- bismuth(III) oxyiodide (BiOI) (Pnma, No. 62): r²SCAN density 7.313 g/cm³, mean distance to the nearest neighbour 2.481 Å, lattice constant a 7.539 Å, lattice constant b 4.103 Å, lattice constant c 10.33 Å, mean distance from I to its 3 nearest neighbours 3.394 Å; vs experimental value: BiOI (tetragonal, P4/nmm): density = 7.922 g/cm³ (298 K)
- AgLi₃F₄ (Im3̄m, No. 229): GGA-PBEsol density 4.146 g/cm³, mean distance to the nearest neighbour 2.370 Å, lattice constant a 5.473 Å, mean distance from Ag to its 8 nearest neighbours 2.370 Å, mean distance from Li to its 8 nearest neighbours 2.370 Å